DFT results

At the r²SCAN+rVV10 level, a (10-2)-oriented monoclinic Cu(NH3)2(C2N3)2 surface (P21/c) shows an adsorption energy of H from the exchange-correlation functional chosen for this run of -0.50 eV.